{"formula": "Sc2TiPt6Al3 intermetallic", "sg": "I4/mmm", "case": "(100) slab", "xc": "r2SCAN", "surface energy [J/m²]": 1.3}
{"formula": "yttrium bismuth oxide YBi15O24", "sg": "Pm", "case": "(112) slab", "xc": "r2SCAN", "surface energy [J/m²]": 0.5}
{"formula": "Al1 As3 In4 Li2 Se4(110) surface", "sg": "Cmc21", "xc": "r2SCAN+rVV10", "surface energy [J/m²]": 0.6}
{"formula": "ordered Nb3Sn0.25Ge0.75(110) surface", "sg": "P-1", "xc": "r2SCAN", "surface energy [J/m²]": 1.7}